DFT results

- monoclinic HfTi$_3$Ru$_2$Pt$_2$Sb$_4$ [C2]: DFT-PBEsol atomic volume 19.4 Å^3/atom
- Sr3CaAg8 [Cm]: SevenNet-l3i5 (machine-learned potential) S-wave velocity of the polycrystalline material 1.472 km s⁻¹, θ$_D$ from the mean sound velocity 166.6 K
- tetragonal intermetallic Ir$_2$ZnGa [P4/mmm]: DFT (LDA) atomic volume 13.3 Å^3/atom
- monoclinic magnesium lead tin telluride (MgPbSn$_2$Te$_4$) [P2/m]: DFT-HSE06 computed E$_g$^dir 0.640 eV
- tetragonal intermetallic TaGa$_2$Al$_3$ [P-4m2], on the lattice of HfGa2Al3: DFT-r2SCAN computed bandgap 0.00 eV
- cubic barium mercury germanide (Ba$_2$HgGe) [Fm-3m]: DFT (LDA) atomic volume 31.4 Å^3/atom
- Ni2B [I4/mcm]: HISS computed bandgap 0.00 eV; vs lab value: band gap = 0 eV (metallic, no gap)
- orthorhombic beryllium zinc iodide (BeZnI$_4$) [I222]: TASK (remark: doubtful) hole conductivity effective mass (directional harmonic mean) 1.070 m_0
- orthorhombic intermetallic Ti$_5$Mo$_3$ [Cmmm]: DFT-PBEsol density of states within about 0.2 eV of the Fermi energy 1.315 states/eV per atom, modulus of rigidity (Hill average) 39.58 GPa, isotropic Young's modulus in the Voigt–Reuss–Hill (VRH) scheme 109.8 GPa, Poisson's ratio ν$_H$ in the Hill approximation 0.387, isotropic aggregate V$_P$ 5.539 km s⁻¹, S-wave velocity of the polycrystalline material 2.381 km s⁻¹
- monoclinic indium aluminum chloride (InAlCl$_6$) [C2], +1% biaxial strain in the (001) plane, other dimensions held: HSE06+D3 computed bandgap 5.23 eV
- orthorhombic Y$_2$Se$_2$Te [Immm]: DFT-r2SCAN electron band mass 0.41 m_0
- triclinic intermetallic AgPd$_3$AuSn [P1]: PET-OMat-S (machine-learned potential) S-wave velocity of the polycrystalline material 1.586 km s⁻¹, θ$_D$ from the mean sound velocity 207.6 K